DFT results

[PBEsol+SOC] orthorhombic Cu6S4Se4SnW (#44), under biaxial strain of +2.4% in the (010) plane: calculated minimum direct band gap = 0.185 eV
[r2SCAN] hexagonal AgCsTe (#187): calculated minimum direct band gap = 0.968 eV
[DD-RSH-CAM+SOC] monoclinic HgLi2S2Se2Si (#5): calculated minimum direct band gap = 3.031 eV
[SCAN] cubic Cu3PS4 (#215) (remark: doubtful: the gap is so narrow that the bands may be crossed or inverted): calculated minimum direct band gap = 0.530 eV